Computed values

At the rVV10 level, monoclinic C$_{12}$H$_{12}$S$_4$ (P2$_1$/c, No. 14) (at 2 gigapascals) (remark: doubtful: the cell isn't fully relaxed) shows a lowest optical phonon at the zone centre (negative if imaginary) of 24.17 cm⁻¹.
According to HSE, cubic Cu$_4$IrTi (F$\bar{4}$3m, No. 216) has a lowest optical phonon at the zone centre (negative if imaginary) of 82.21 cm⁻¹.
At the EAM (force field) level, orthorhombic Cu$_5$NiPt$_2$ (Pmmm, No. 47) (remark: doubtful: it relaxed to a cell whose proportions differ from the given one's by over 8%) shows a lowest optical phonon at the zone centre (negative if imaginary) of 68.67 cm⁻¹.
According to PET-OMat-S (machine-learned potential), tetragonal LuNiPt$_2$ (P4/mmm, No. 123) has a lowest optical phonon at the zone centre (negative if imaginary) of 108.3 cm⁻¹.
At the MACE-MPA-0 (machine-learned potential) level, Sr₈AuN₄ (R3̄m, No. 166) shows a lowest optical phonon at the zone centre (negative if imaginary) of 48.26 cm⁻¹.
According to GGA-PBEsol, rhombohedral BaHgZn$_2$ (R3m, No. 160) has a lowest optical phonon at the zone centre (negative if imaginary) of 60.75 cm⁻¹.
At the GGA-PBEsol level, Ti2FeAuCo2Al2 (P-4m2) (remark: not the ground state) shows a lowest optical phonon at the zone centre (negative if imaginary) of 105.5 cm⁻¹.
At the SG4 level, orthorhombic Cu$_2$S$_2$SnTe (Imm2, No. 44) shows a lowest optical phonon at the zone centre (negative if imaginary) of 50.42 cm⁻¹.
At the SevenNet-0 (machine-learned potential) level, BaPdAuGa (R3m) shows a lowest optical phonon at the zone centre (negative if imaginary) of 58.30 cm⁻¹.
At the rVV10 level, monoclinic S$_2$Se$_2$SnZr (C2/m, No. 12) shows a lowest optical phonon at the zone centre (negative if imaginary) of 22.12 cm⁻¹.
At the PET-MAD-S 1.6+D3(BJ) (machine-learned potential) level, tetragonal Cd$_2$CuGaS$_4$ (I$\bar{4}$2m, No. 121) shows a lowest optical phonon at the zone centre (negative if imaginary) of 58.73 cm⁻¹.
According to PET-MAD-S 1.6 (machine-learned potential), rhombohedral STeY$_2$ (R$\bar{3}$m, No. 166) has a lowest optical phonon at the zone centre (negative if imaginary) of 118.5 cm⁻¹.
At the MACE-MPA-0+D3(BJ) (machine-learned potential) level, SrCaTi2N4 (P4mm) shows a lowest optical phonon at the zone centre (negative if imaginary) of 100.0 cm⁻¹.
At the GGA-PBEsol level, cubic Li$_2$O$_8$Ti$_3$Zn (P2$_1$3, No. 198) (+1.6% biaxial (001) strain at constant perpendicular cell length) shows a lowest optical phonon at the zone centre (negative if imaginary) of 83.19 cm⁻¹, a mean electronic relative permittivity of 4.954 and a long-wavelength refractive index (mean over directions) of 2.226.
At the GGA-PBEsol level, HgBe3S3Se (Pmm2) shows a lowest optical phonon at the zone centre (negative if imaginary) of 38.62 cm⁻¹.
According to PET-MAD-S 1.6 (machine-learned potential), Hg3Zn2Se5 (R3m) has a lowest optical phonon at the zone centre (negative if imaginary) of 18.73 cm⁻¹.